Simulation summary

TiZr2HfN2 (Amm2, #38), Vac_Hf^{0}, 24-atom cell
functional: PBE
DOS near EF (about ±0.4 eV): 0.632 states/eV per atom

Ru3YB2 (P6/mmm, #191)
functional: LAK
DOS near EF (about ±0.4 eV): 0.665 states/eV per atom

NbHf2Sc (Pmm2, #25), Na_Hf (next to 6 Hf, 2 Nb and 4 Sc), 12.5% Na
functional: PBE
DOS near EF (about ±0.4 eV): 1.051 states/eV per atom

AgLi3 (P63/mmc, #194)
functional: PBEsol
DOS near EF (about ±0.4 eV): 0.369 states/eV per atom

AuAgMg2 (P4/mmm, #123)
functional: WC
DOS near EF (about ±0.4 eV): 0.287 states/eV per atom

ZrHfC2 (P4/nmm, #129), Zr_Hf^{0}, 32-atom cell
functional: PBEsol
DOS near EF (about ±0.4 eV): 0.151 states/eV per atom

NiAl2 (P-3m1, #164)
functional: LDA
DOS near EF (about ±0.4 eV): 0.437 states/eV per atom

Mo2W2Te3Se5, sheet
functional: PBE
DOS near EF (about ±0.4 eV): 0.240 states/eV per atom

Sn3TiS4TeSe3 (R3m, #160)
functional: PBEsol
DOS near EF (about ±0.4 eV): 0.331 states/eV per atom
enthalpy of mixing ΔH_mix from the R3m end members TiSn3S4Te4 and TiSn3S4Se4: -2.072 meV per atom

NbScB2 (Pmc21, #26), Vac_Sc^{0}, 32-atom cell
functional: PBEsol
DOS near EF (about ±0.4 eV): 0.548 states/eV per atom

WN (P63mc, #186)
functional: r2SCAN
DOS near EF (about ±0.4 eV): 0.639 states/eV per atom

SnTi2N3Br (P4/mmm, #123), Vac_N^{0} (6-fold site), 28-atom cell
functional: PBE
DOS near EF (about ±0.4 eV): 0.475 states/eV per atom

Au2Cu3Al5 (C2/m)
functional: PW91
DOS near EF (about ±0.4 eV): 0.233 states/eV per atom

GaBSb2 (P3m1, #156)
functional: r2SCAN
DOS near EF (about ±0.4 eV): 0.080 states/eV per atom

Si3CGe2 (I-4m2, #119), C_Ge^{0}, 30-atom cell
functional: PBEsol
DOS near EF (about ±0.4 eV): 0.117 states/eV per atom

1T-TiS2 (P-3m1)
functional: rev-vdW-DF2
DOS near EF (about ±0.4 eV): 0.211 states/eV per atom

Al2Na2SiGe (P4mm, #99), Na_Ge^{0}, 24-atom cell
functional: BLYP
DOS near EF (about ±0.4 eV): 0.228 states/eV per atom

Au2La (Imma, #74)
functional: SCAN
DOS near EF (about ±0.4 eV): 0.682 states/eV per atom

L12 Pd3Fe (Pm-3m, #221), Mn_Fe, 25% Mn
functional: LDA
DOS near EF (about ±0.4 eV): 0.979 states/eV per atom
spin polarisation near the Fermi level: -33.18 %
total magnetization of the cell: 16.93 Bohr magnetons
highest spin magnetic moment among all atomic sites: 3.836 Bohr magnetons

O'3-NiNaO2 (C2/m, #12), N_O, 5.56% N
functional: RPBE
DOS near EF (about ±0.4 eV): 0.286 states/eV per atom
spin polarisation near the Fermi level: 76.98 %
total magnetization of the cell: 7.936 Bohr magnetons
highest spin magnetic moment among all atomic sites: 0.772 Bohr magnetons

NiPtCu6 (P-6m2, #187)
functional: r2SCAN
DOS near EF (about ±0.4 eV): 0.530 states/eV per atom

RuTiO4 (Cmmm, #65)
functional: PBEsol
DOS near EF (about ±0.4 eV): 0.660 states/eV per atom

HfTiGe2Si2 (F222), Sc substituting for Hf, 25% Sc
functional: r2SCAN
DOS near EF (about ±0.4 eV): 0.355 states/eV per atom

CuSi2P3 (P3m1)
functional: PBE+D3
DOS near EF (about ±0.4 eV): 0.372 states/eV per atom